According to r2SCAN on r2SCAN+rVV10 geometries, a C atom (in a molecule with no bond to the surface; bonded to O and 2 C; one of 4 alike) of intact adsorbed Ni(acac)2 on α-cristobalite SiO2(101) with 4.9 single silanols per nm² (coverage 0.61 per nm²) has a net Bader charge of the carbon atom in the ground state of 0.67 e and a spread of the C 1s initial-state shifts across like atoms (highest minus lowest) of 0.12 eV.